Calculated properties

BiKMn (P4/nmm) by r2SCAN+rVV10 → sizes of spin moments (with spin-orbit coupling, Mn) 4.34 μB
Co4Ge2Hf (P42/mnm) by r²SCAN → sizes of spin moments (with spin-orbit coupling, Co) 1.66 μB, net spin moment (with spin-orbit coupling) 6.27 μB per formula unit